Formula; System; Functional; Remark; NN distance around La [Å]
added La atom in a-HfSiO4; charge state +1, ground-state site in each structural model, averaged over models; DFT-r2SCAN; "this method missed its lab check; a learned potential made the glass; charge or spin leaves the guest in some cells"; 2.41